| Compound | Space group | System | Method | Result |
|---|---|---|---|---|
| Pt4In3Al | I4/mmm | - | r2SCAN meta-GGA | volume per atom 17 Å³ per atom |
| ordered GaTe0.5S0.5 | P4/mmm | - | WC | calculated band gap 0.0 eV |
| NaCl-type GaSb | - | - | GGA-PBEsol | density of states N(E) averaged over approximately EF ± 0.2 eV 0.542 states/eV per atom; average Fermi velocity 11.74 10⁵ m/s |
| In2Ni5 | Cccm | +1.5% biaxial strain in the (001) plane | HSE06 hybrid DFT | density of states N(E) averaged over approximately EF ± 0.4 eV 0.469 states/eV per atom; ΔE vs. the undeformed cell 4.672 meV atom⁻¹; ⟨σ∥⟩ (tension positive) 3.643 GPa |